nickel palladium germanide (NiPdGe) in Pnma, (112) surface, nonmagnetic calculation
functional: DFT (r2SCAN)
surface formation energy: 1.45 J m-2

titanium rhodium carbide (Ti3RhC2) in P63/mmc
functional: DFT (r2SCAN)
bulk modulus B: 221 GPa

AlSiCN in Pmn21, (120) surface
functional: DFT (r2SCAN)
surface formation energy: 2.59 J m-2

strontium oxide (SrO3) in Aea2, substitutional N on the O site (N_O)
functional: the study of a defect (r²SCAN, against HSE06's band edges)
E_f(defect) at E_F = (E_V + E_C)/2 for the most favorable chemical potentials: 2.12 eV